Simulation summary

ScNiGe [Pnma], neutral Ni vacancy, Ni-rich
functional: r2SCAN
formation energy: 1.50 eV